First-principles data

1. monoclinic GaInSbP [Cm]: GGA-PBE (remark: doubtful: it includes the strain energy of another functional's geometry) excess enthalpy over a mechanical mixture of P3m1 InGaSb2 and P3m1 InGaP2 6.595 meV atom⁻¹